Calculated properties

When N on O's site in amorphous InGaZnO4 of low density (5.53 g/cm³) (at an O site originally bonded to Ga at 1.85 Å, Zn at 1.87 Å, Zn at 1.97 Å, Fermi level at the conduction band minimum, against ½N2 and ½O2) is calculated with DD-PBE0 (remark: a learned potential made the glass; not checked against measurements, and a related check on crystals missed; one site in one model), the formation energy in charge state +1 is 5.82 eV and the formation energy in charge state -1 is 4.01 eV.
We ran r2SCAN+rVV10 on the reaction OH* + imidazole → N2C3H3* + H2O on methyl-terminated amorphous SiO2 with residual OH (2.8 Si-CH3 and 1.4 OH per nm²), a model of SiOCH (1.45 nm² cell) (remark: one patch of a glass that a learned potential made; the slab may have a lower form) and found that its length of the Si-N bond created by the reaction, measured in the product is 1.73 Å.
We ran ωB97M-V//ωB97X-D3(BJ) on gaseous Al2Me6 (name: trimethylaluminium dimer) and found that its weight of Al-centered 3p orbitals in the rearranged anion's excess-electron orbital is 51 %, its weight of C-centered 2p orbitals in the rearranged anion's excess-electron orbital is 17 %, its weight of H-centered 1s orbitals in the rearranged anion's excess-electron orbital is 9 %, its weight of Al-centered 3s orbitals in the rearranged anion's excess-electron orbital is 9 %, its weight of C-centered 2s orbitals in the rearranged anion's excess-electron orbital is 5 % and its portion of the attached electron's MO in the rearranged anion not spanned by the occupied free-atom shells is 10 %.
We ran PBEsol on r2SCAN+rVV10 geometries on a free-standing ZrO2 slab (parent phase: polar orthorhombic Pca21, orientation: (101), cation layers: 4) (polar axis c, with 3 H2O taken up on each face and 1 × (H⁺ taken off on the positive face and H⁺ added on the negative face) per 37 Å² cell) (remark: not checked against measurements) and found that its E_surf (mean of both faces, relative to the crystal and free H2O at 0 K) is -0.19 J m⁻², its excess energy over the bulk monoclinic (P21/c) polymorph and free H2O molecules at 0 K is -57.3 meV per cation, its bulk energy of the parent phase with respect to monoclinic P21/c bulk is 52.3 meV per cation and its H2O uptake energy per cell with respect to the clean slab (negative values favor uptake) is -8.371 eV.